| crystal | symmetry | case | functional | remark | result |
|---|---|---|---|---|---|
| NbVMo8Si6 | C2 | neutral Nb-on-Mo antisite, 32-atom cell, from the pure elements | r2SCAN+SOC | doubtful: it includes the strain energy of another functional's geometry | E_form -0.49 eV |
| PtAuCuIn | I-4m2, #119 | (100) face, 6.0 Å film | PET-OMat-S (machine-learned potential) | - | surface energy γ 1.08 J m⁻² |
| Ba2HfOS3 | Immm, #71 | - | HSE06 hybrid DFT | - | average volume per atom 24.2 Å³/atom |
| CoSbP | P21/c, #14 | - | AK13 | doubtful: the gap is so narrow that the bands may be inverted | hole effective mass mh* harmonically averaged over directions 0.391 m0 |